Calculated properties

Formula, Case, Functional, Remark, Lower bound on the imaginary frequency of the transition state [cm⁻¹]
amorphous SiO2 with 4.1 OH per nm², "etch step (*O)3Si(OH) + HF(g) + HF(g) → (*O)2SiF(OH) + *OH + HF(g) (HF breaking the Si-O back bond, with a second HF as the proton's relay), at a site where one Si atom starts bonded to O at 1.60, O at 1.63, O at 1.64, O at 1.64 Å, 1.45 nm² cell", r2SCAN+rVV10, "one patch of a glass that a learned potential made; one site of one small amorphous model; the surface is metastable, as it has a lower form", 259